Simulation summary

tetragonal TiCrMn [I4mm]
functional: optB86b-vdW
formation energy: -0.17 eV per atom

trigonal Ag4PtAu [P-3m1], (1+1) SL
functional: DFT (LDA)
formation energy: -0.03 eV per atom

tetragonal Sr4CaCdN2Bi2 [P4/mmm], (2+2) SL
functional: DFT-PBEsol
formation energy: -0.81 eV per atom

orthorhombic Cr2HfZrTa2C6 [Pmn21], (2+2) SL
functional: DFT-r2SCAN
remark: not the ground state; doubtful: it includes the strain energy of another functional's geometry
formation energy: -0.55 eV per atom

tetragonal PtGaSi [P4/nmm]
functional: DFT-HSE06
remark: doubtful: it includes the strain energy of another functional's geometry
formation energy: -0.64 eV per atom

tetragonal Pd2AgZn [P4/mmm]
functional: DFT-PBEsol
formation energy: -0.35 eV per atom

BaCdSb2 [P4/nmm]
functional: DFT-PBEsol
formation energy: -0.64 eV per atom

rhombohedral Ba2Cu3 [R-3m]
functional: PET-OMat-S (machine-learned potential)
formation energy: 0.04 eV per atom

monoclinic LaYTa2O8 [P2], (1+1) SL
functional: SCAN
remark: doubtful: it includes the strain energy of another functional's geometry
formation energy: -3.58 eV per atom

Ca4CdSnPb [R3m], 1 + 1 superlattice
functional: DFT-PBEsol
formation energy: -0.57 eV per atom

tetragonal Fe2Co4AlGa [P4/nmm], (2+2) SL
functional: MACE-MPA-0 (machine-learned potential)
formation energy: -0.29 eV per atom

SrAgIn2Sn [I4mm]
functional: PET-OMat-S (machine-learned potential)
formation energy: -0.37 eV per atom

orthorhombic ordered GeAs0.5P0.5 [Aem2], (2+2) SL
functional: DFT-HSE06
remark: doubtful: it includes the strain energy of another functional's geometry
formation energy: 0.10 eV per atom

orthorhombic Zr2CuRh [Cmmm], (1+1) SL
functional: MACE-MPA-0 (machine-learned potential)
formation energy: -0.45 eV per atom

wurtzite-derived Mg2PN3
functional: DFT-r2SCAN
formation energy: -1.19 eV per atom

BaSrSe4Te2 [P-4], 1 + 1 superlattice
functional: DFT-PBEsol
formation energy: -1.06 eV per atom